Computed values

Calculations on the reaction CH3Cl* → CH3* + Cl* on Si-terminated tetragonal MoSi2(112) with optB88-vdW//rev-vdW-DF2 (remark: not checked against measurements) yield a reaction energy (each species adsorbed separately) of -2.40 eV.